According to rVV10, Se3SnTeZr (space group P3m1) has a volume of 28.3 Å³ per atom.
At the PET-MAD-S 1.6 (machine-learned potential) level, MgGa2SnN4 (space group Pmm2) (remark: without LO-TO splitting) shows a top optical phonon of 703 cm⁻¹.